r2SCAN+rVV10 gives the etch step (*Si)2(*SiCl)SiCl + HCl(g) → (*Si)2SiCl2 + *SiHCl (HCl breaking the Si-Si dimer bond; biaxially strained by +2%) on Cl-terminated Si(100)-(2×1) (one Cl per dimer atom) (1.23 nm² cell) a vibrational zero-point correction to ΔE‡ with respect to the pre-reaction adsorption complex of -0.04 eV, a change in zero-point energy from the separated reactants to the transition state of -0.03 eV, a ZPE correction to E_ads (before reaction) of 0.01 eV and a vibrational zero-point correction to the product energy with respect to the infinitely separated reactants of 0.07 eV.